First-principles data

1. cubic NbFeAs [F-43m]: r²SCAN reciprocal of the direction-averaged inverse hole effective mass 0.889 m_0
2. orthorhombic Cd<sub>5</sub>S<sub>2</sub>Se<sub>3</sub> [Imm2]: PET-MAD-S 1.6 (machine-learned potential) (remark: without LO-TO splitting) ω<sub>max</sub>(Γ) 282 cm^-1